Calculated properties

When single Zr atom on free-standing monolayer 1H-MoSe2 with a V_MoSe6 vacancy complex (one Mo and its six Se neighbours missing) (at the top of the penetration barrier) is calculated with r²SCAN+rVV10, the atom-to-midplane distance of the sheet is 0.01 Å, the Zr Bader charge is 1.71 e, the Hirshfeld-partitioned spin magnetization on Zr is 0.01 μ_B, the N↑ − N↓ is 2 μ_B, the shortest Zr-Se distance is 2.73 Å and the shortest Zr-Mo distance is 3.21 Å.

We ran r²SCAN ΔSCF on r²SCAN+rVV10 geometries on an Al atom (in C4H10AlO; bonded to O and C, and to 3 O of the surface) of the adsorbed product of the step O-H* + AlMe2(OiPr) → O-AlMe(OiPr)* + CH4 on hydroxylated monoclinic ZrO2(001), with 7.5 bridging OH per nm² (coverage 0.93 per nm²) (remark: not checked against measurements; the product may have lower forms) and found that its Al 2p3/2 XPS chemical shift with respect to Al bound to O and 2 C in gas-phase dimethylaluminium isopropoxide is -1.09 eV, its initial-state part of the Al 2p3/2 shift (relative to Al bonded to O and 2 C in gaseous AlMe2(OiPr)) is 0.27 eV and its final-state shift ΔE_f of the Al 2p3/2 level relative to Al bonded to O and 2 C in gaseous Me2Al(O-i-Pr) is -1.36 eV.

We ran ωB97X-D3(BJ) on the transition state of the gas-phase silylation Mo(CH2CHCH2)Cp(CO)2 + SiHCl3 → Mo(SiCl3)Cp(CO)2 + CH3CHCH2 (singlet path) and found that its imaginary frequency magnitude is 908 cm-1, its bond length d_Mo–H of the additional bond between the two reacting species is 1.69 Å, its Mo-H Mayer bond order (extra bond between the reactants) is 0.58, its bond length d_C–Si of the additional bond between the two reacting species is 3.02 Å, its C-Si Mayer bond order (extra bond between the reactants) is 0.13 and its Hirshfeld group charge Q of the atoms originating from the first reactant is 0.23 e.

When the gas-phase protolysis RhCp(CO)2 + CH3C(O)OH → Rh(CH3C(O)O)(CO)2 + CpH is calculated with PW6B95-D3(BJ)//ωB97X-D3(BJ) (remark: the same calculation in ωB97M-V missed its lab check on transition metals' reaction enthalpies), the reaction enthalpy ΔH_r (298 K) is 63.3 kJ mol⁻¹.

We ran ωB97M-V//ωB97X-D3(BJ) on the gas-phase dissociative electron attachment e⁻ + MnCp(CO)(NCMe) → Mn(CO)(NCMe)⁻ + Cp (NCMe: acetonitrile) (remark: not checked against measurements; a ground state's spin is unsure; spin-contaminated) and found that its thermochemical threshold at 0 K is 2.32 eV.

We ran r²SCAN+rVV10//rev-vdW-DF2 on the reaction AlH(CH3)2* → Al(CH3)2* + H* on Al-terminated γ-TiAl(110) precovered with 17.5 F per nm² (surface cell area 1.37 nm²) (remark: the same calculation in rev-vdW-DF2 missed its lab check on clean surfaces' barriers; the surface itself rearranges; the layer has a lower arrangement that the search missed; the barrier may be too high, as the path starts above the reactants' lowest state; the layer rearranges into a higher form than its reference, and a lower one may exist; the search may have missed a lower arrangement of the layer; may include a further rebuilding of the surface; the slab's lower magnetic state isn't used) and found that its activation energy of the reverse reaction from the separately adsorbed products is 2.05 eV.

We ran r²SCAN+rVV10 on the reaction O-H* + Mn(MeCp)(CO)3 → O-Mn(CO)3* + MeCpH (first ligand exchange) on α-cristobalite SiO2(101) terminated by 4.9 non-geminal single silanol groups per nm² (1.63 nm² surface cell) (remark: this method missed its lab check on barriers; a higher saddle may lie on the way) and found that its activation energy with respect to the adsorbed reactant is 2.18 eV, its ΔE_TS with reactants at infinite separation as reference is 1.38 eV, its activation energy of the reverse reaction starting from the adsorbed products is 0.45 eV and its overall activation energy, largest rise from any state to a later one, with desorption included is 2.55 eV.

We ran DD-r²SCAN on a vacancy of O next to a vacancy of O in monoclinic HfO2 (P21/c) (on the O site with 4 Hf neighbours at a mean 2.20 Å and the O site with 3 Hf neighbours at a mean 2.08 Å, net spin 0 μB at charge +2 and 1 μB at charge +1, in a metastable form at charge +2) (remark: the pair isn't bound at some charges; the host also self-traps holes; such values missed their lab check) and found that its vertical emission energy for radiative hole capture at charge state +1 is 3.19 eV and its vertical optical transition energy for hole ionization at q = +2 is 4.89 eV.

We ran r²SCAN on a Si–vacancy defect pair (SiLa–VO) in hexagonal La2O3 (P-3m1) (charge +1, at a 4-fold site of O, C1 but nearly Cs symmetry, local vibrational mode: the 3rd highest of 3, mainly a stretch of O-Si) (remark: its lab check passed, but had no case like this) and found that its ν_harm is 645 cm-1, its harmonic frequency with the defect's ²⁸Si replaced by ³⁰Si is 637 cm-1 and its harmonic wavenumber after ¹⁶O → ¹⁸O isotopic substitution of one oxygen atom 1.73 Å from the defect's silicon is 628 cm-1.

We ran r²SCAN on HSE06 geometries on a F–vacancy defect pair (FO–VO) in HfSiO4 (I41/amd) (charge 0, spin 1/2, about Cs symmetry, nucleus: Si with 2 O at 1.69 Å, with the most spin) (remark: this charge is never the stable one) and found that its site spin magnetisation (Voronoi-cell integration) is 0.404 electrons.

When the aqueous conversion of [CeBr(H2O)8]³⁺ (tricapped trigonal prismatic, singlet) to [CeBr(H2O)7]³⁺ (square antiprismatic, singlet) (balanced by liquid water) is calculated with ωB97M-V/SMD//B3LYP-D4 with 12 explicit outer waters and a learned potential's vibrations (remark: not checked against measurements; unsure by about 10 kJ/mol), the standard free energy change ΔG° at 25 °C is 4.0 kJ mol⁻¹.

When a shorted metal-ferroelectric-metal structure of Pca2_1 HfO2(001) with N-terminated WN(0001) as top and bottom electrodes (film: 8 cation layers, single domain, electrodes: NiAs-type WN strained to film, interfaces: abrupt, polarization reference: cubic fluorite) is calculated with TASK on r²SCAN+rVV10 geometries (remark: the same calculation in r2SCAN+rVV10 missed its lab check; the electrode is strained by up to 6.7%; an electrode reconstructed; includes any change in the interface's bonding), the change in electron barrier height on polarisation reversal (pointing away from the electrode minus towards it) is -3.42 eV.

We ran PBEsol on HSE06 geometries on a Mo substitutional on Ga (MoGa) in hexagonal GaN (charge +2, spin 1/2, about Cs symmetry, nucleus: Ga with 4 N at 1.91 to 2.02 Å, 3.25 Å from the atom with the most spin, mean of 2 alike) and found that its e²qQ/h for ⁶⁹Ga is 26.2 MHz and its site spin magnetisation (Voronoi-cell integration) is 0.011 electrons.

We ran r²SCAN on an In atom (with a share of the trapped electrons; neighbours O at 2.10, 2.17 and 2.23 Å; nearest metal Zn at 2.71 Å; 3.84 Å from the defect) at interstitial H (charge -1; as a hydroxyl; nearest metals Zn at 2.4 Å, Zn at 2.4 Å, Zn at 2.5 Å, In at 2.5 Å and In at 3.1 Å) in amorphous In-Zn-O with In:Zn = 5:1 (remark: a learned potential made the glass; metals trap two of the electrons, and in HSE06 such forms are almost never as stable as charge +1; includes a lasting rearrangement of the glass) and found that its additional s electron count in the atom's sphere compared with its defect-free value is 0.13.

When Si2H6* dissociation to SiH3SiH2* + H* on Cl/Ru(0001) with 5.9 Cl atoms/nm² (surface cell area 1.02 nm²) is calculated with harmonic transition-state theory on rev-vdW-DF2 (remark: this method missed its lab check on clean surfaces' barriers; an adsorbate has partly split; it may split as it lands), the log10(k_f/s⁻¹) at 200 °C is 13.0, the log10(k_f/s⁻¹) at 300 °C is 13.1 and the log10(k_f/s⁻¹) at 400 °C is 13.1.

When Rh on Hf's site in HfZrO4 (Pc) (net spin 0 μB at charge -3 and 1 μB at charge -4, in a metastable form at charge -3) is calculated with DD-r²SCAN (remark: it has rearranged away from the named sites; a lower electronic state was found; one charge is never the lowest (negative U); the host also self-traps holes; such barriers missed their lab check, and real ones can be far lower), the Marcus barrier height for hole trapping at the defect with charge -4 is 2.01 eV.